Calculated properties

AlHfPd6 in Cmmm, no. 65, Cmmm ordering | PET-MAD-S 1.6 (machine-learned potential) | formation energy -0.8 eV/atom
AsNbSbTa in Cm, no. 8 | PET-MAD-S 1.6 (machine-learned potential) | lowest optical phonon at the zone centre (negative if imaginary) 88.61 cm⁻¹
SrCaMgPAs in Cmc21, +2.4% biaxial strain in the (100) plane | HSE | lattice constant a 4.256 Å | lattice constant b 17.02 Å | lattice constant c 7.429 Å | density 3.183 g/cm³ | mean distance to the nearest neighbour 2.779 Å | shortest distance from Mg to its first shell of neighbours 2.557 Å
C20H17N3O3 in P1, no. 1, at 2 GPa | rVV10 (remark: doubtful) | mean electron effective mass 4.41 m_e
C4H12Br6O4Ta2 in P-1, no. 2, at 1.5 GPa | r²SCAN+D3(BJ) | longest distance from O to its first shell of neighbours 1.448 Å | change in volume -8.903 %
CaH2Se2 in P-3m1, no. 164, at the lattice parameters of CaH2S2 | HSE06+BSE | binding energy of the lowest direct exciton 0.533 eV | refractive index at 589 nm with excitons 2.307
Se3Ti2 in R-3m, no. 166 | HISS | density of states within about 0.2 eV of the Fermi level 0.423 states/eV per atom
As2AuIn in C2/m, no. 12, (001)-plane biaxial strain: +1.6% | PET-OMat-S (machine-learned potential) | volume 24 Å³/atom